First-principles data

- In3Sn3GaBi in Pmm2: GGA-PBEsol (remark: doubtful: the cell and its end members may not have kept one structure) mixing energy relative to In6GaBi and Sn6GaBi in the P4/mmm structure -2.564 meV atom⁻¹
- InSn5GaBi in P4/mmm: LDA (remark: doubtful: it includes the strain energy of another functional's geometry) mixing energy relative to In6GaBi and Sn6GaBi in the P4/mmm structure 6.165 meV atom⁻¹